Simulation summary

1. quartz (SiO2) (space group P3_221, trigonal), N substitutional on O (N_{O}), charge 0, spin 1/2, about C1 symmetry, nucleus: O with 2 Si at 1.61 Å, 2.79 Å from the atom with the most spin: r²SCAN on HSE06 geometries ¹⁷O quadrupolar coupling constant CQ -5.08 MHz, spin-up minus spin-down electron count in the atom's Voronoi cell 0.002 electrons
2. m-HfO2, Ta substitutional on Hf (Ta_{Hf}), charge 0, spin 1/2, about C1 symmetry, nucleus: O with 2 Hf at 2.04 to 2.14 Å and 1 Ta at 2.05 Å, 2.05 Å from the atom with the most spin: DD-PBE0 on HSE06 geometries (remark: the sign means little, as η is near 1) ¹⁷O quadrupolar coupling constant CQ -1.47 MHz
3. wurtzite ZnO, Cu substitutional on Zn (Cu_{Zn}), charge 0, spin 1/2, about Cs symmetry, nucleus: O with 3 Zn at 1.96 to 1.98 Å and 1 Cu at 1.99 Å, 1.99 Å from the atom with the most spin, mean of 2 alike: r²SCAN on HSE06 geometries (remark: its structure isn't quite that of the measured centre; the sign means little, as η is near 1) ¹⁷O quadrupolar coupling constant CQ -0.80 MHz
4. HfZrO4 (space group Pc), Fe on Hf's site, polar orthorhombic phase, Hf and Zr in alternate (001) planes, charge -1, spin 5/2, about C1 symmetry, nucleus: O with 1 Fe at 2.01 Å and 2 Zr at 2.02 to 2.15 Å, 2.01 Å from the atom with the most spin: r²SCAN on HSE06 geometries ¹⁷O quadrupolar coupling constant CQ -2.16 MHz, spin-up minus spin-down electron count in the atom's Voronoi cell 0.141 electrons
5. bixbyite In2O3, Ni substitutional on In (Ni_{In}), charge 0, spin 1/2, on the In site with 6 O at a mean 2.18 Å, about Ci symmetry, nucleus: O with 1 Ni at 1.96 Å and 3 In at 2.20 to 2.27 Å, 1.96 Å from the atom with the most spin, mean of 2 alike: r²SCAN on HSE06 geometries ¹⁷O quadrupolar coupling constant CQ -4.58 MHz, spin-up minus spin-down electron count in the atom's Voronoi cell -0.032 electrons
6. rutile SnO2 (space group P42/mnm), N on O's site, charge +1, spin 1, about Cs symmetry, nucleus: O with 3 Sn at 2.07 to 2.08 Å, 2.73 Å from the atom with the most spin, mean of 2 alike: r²SCAN on HSE06 geometries (remark: this charge is never the stable one) ¹⁷O quadrupolar coupling constant CQ 5.29 MHz, spin-up minus spin-down electron count in the atom's Voronoi cell 0.077 electrons
7. monoclinic Ga2O3, native Ga interstitial (Ga_{i}), charge +2, spin 1/2, about Cs symmetry, nucleus: O with 4 Ga at 1.90 to 2.17 Å, 2.93 Å from the atom with the most spin: r²SCAN on HSE06 geometries (remark: this charge is never the stable one) ¹⁷O quadrupolar coupling constant CQ -2.52 MHz, spin-up minus spin-down electron count in the atom's Voronoi cell 0.067 electrons
8. indium gallium zinc oxide InGaZnO4 (space group P2/m, monoclinic), F–Al complex (F_{i}–Al_{Ga}), Ga and Zn ordered in rows, charge +2, spin 3/2, about C1 symmetry, nucleus: O with 1 Ga at 1.84 Å and 1 Al at 1.96 Å, 3.74 Å from the atom with the most spin: r²SCAN on HSE06 geometries ¹⁷O quadrupolar coupling constant CQ -8.23 MHz, spin-up minus spin-down electron count in the atom's Voronoi cell 0.562 electrons
9. 4H-SiC (space group P63mc), O on C's site next to a vacancy of Si, 4H polytype, charge +1, spin 3/2, on the hexagonal site of C and the quasi-cubic site of Si, about Cs symmetry, nucleus: O with 3 Si at 1.84 Å, part of the defect, 3.52 Å from the atom with the most spin: r²SCAN on HSE06 geometries (remark: a state with opposed spins is lower; not HSE06's ground state) ¹⁷O quadrupolar coupling constant CQ 6.25 MHz, spin-up minus spin-down electron count in the atom's Voronoi cell 0.021 electrons
10. anatase TiO2 (space group I41/amd), Fe on Ti's site, charge +2, spin 2, about Cs symmetry, nucleus: O with 1 Fe at 1.86 Å and 2 Ti at 1.99 to 2.01 Å, 1.86 Å from the atom with the most spin: r²SCAN on HSE06 geometries (remark: a lower, rearranged state exists) ¹⁷O quadrupolar coupling constant CQ -3.96 MHz, spin-up minus spin-down electron count in the atom's Voronoi cell 0.073 electrons
11. cubic Y2O3 (space group Ia-3, cubic), Y-site vacancy (V_{Y}), charge +2, spin 3/2, on the Y site with 6 O at a mean 2.28 Å, about C2 symmetry, nucleus: O with 3 Y at 2.28 to 2.40 Å, with the most spin, mean of 2 alike: r²SCAN on HSE06 geometries (remark: the state is in doubt; the ground state is unsure) ¹⁷O quadrupolar coupling constant CQ -14.9 MHz, spin-up minus spin-down electron count in the atom's Voronoi cell 0.810 electrons
12. rutile GeO2 (space group P42/mnm), Al on Ge's site, charge 0, spin 1/2, about Cs symmetry, nucleus: O with 3 Ge at 1.87 to 1.93 Å, 2.65 Å from the atom with the most spin, mean of 2 alike: r²SCAN on HSE06 geometries ¹⁷O quadrupolar coupling constant CQ 7.28 MHz, spin-up minus spin-down electron count in the atom's Voronoi cell 0.025 electrons
13. Hf1 O4 Si1 (space group I4_1/amd, tetragonal), Si-on-Hf antisite defect (Si_{Hf}), charge +1, spin 1/2, about C1 symmetry, nucleus: O with 1 Si at 1.63 Å and 2 Hf at 2.13 to 2.24 Å, 2.65 Å from the atom with the most spin: r²SCAN on HSE06 geometries (remark: a lower, rearranged state exists) ¹⁷O quadrupolar coupling constant CQ -2.43 MHz, spin-up minus spin-down electron count in the atom's Voronoi cell 0.043 electrons
14. alpha-Al2O3 (space group R-3c), vacancy of Al next to interstitial H, charge 0, spin 1, about C1 symmetry, nucleus: O with 4 Al at 1.86 to 2.05 Å, 4.7 Å from the atom with the most spin: r²SCAN on HSE06 geometries (remark: the ground state is unsure) ¹⁷O quadrupolar coupling constant CQ 3.27 MHz, spin-up minus spin-down electron count in the atom's Voronoi cell 0.144 electrons
15. m-ZrO2, native O interstitial (O_{i}), charge -1, spin 1/2, about C1 symmetry, nucleus: O with 2 O at 2.04 to 2.32 Å and 3 Zr at 2.11 to 2.36 Å, part of the defect and with the most spin: r²SCAN on HSE06 geometries (remark: this charge is never the stable one) ¹⁷O quadrupolar coupling constant CQ -8.05 MHz, spin-up minus spin-down electron count in the atom's Voronoi cell 0.574 electrons
16. tetragonal SrTiO3 (space group I4/mcm), vacancy of Ti, charge -3, spin 1/2, about C1 symmetry, nucleus: O with 2 Ti at 1.97 to 2.07 Å and 3 Sr at 2.70 to 2.80 Å, 2.33 Å from the atom with the most spin: r²SCAN on HSE06 geometries (remark: this charge is never the stable one; some of the distortion may be the host's own) ¹⁷O quadrupolar coupling constant CQ -4.33 MHz, spin-up minus spin-down electron count in the atom's Voronoi cell 0.290 electrons